Calculated properties

Q: What does BLYP give for LaPtIrGe2 (I-4m2) (remark: doubtful: it relaxed to a cell whose proportions differ from the given one's by over 8%)?
A: The energy of formation is -0.7 eV per atom.

Task: estimate the r2SCAN+D3(BJ) result for ordered Cs1.5Rb0.5S (P-4m2, tetragonal).
Answer: volume 43 Å³ per atom

Task: estimate the GGA-PBEsol result for Ni4AuPdRh2Ge4 (I4mm, tetragonal) (under biaxial strain of +1.6% in the (001) plane).
Answer: density of states within about 0.4 eV of the Fermi level 0.341 states/eV per atom, energy relative to the unstrained cell 5.592 meV/atom and mean in-plane stress, positive in tension 4.042 GPa

Q: What does GGA-PBEsol give for Ni5Cu (P4/mmm)?
A: The energy of formation is 0.0 eV per atom.